r2SCAN meta-GGA run on B2 PdAl, He interstitial (He_{i}) (remark: in a cell of 16 atoms) finished: binding energy of one added He atom = -4.12 eV, volume that one added He atom takes up = 11.8 Å³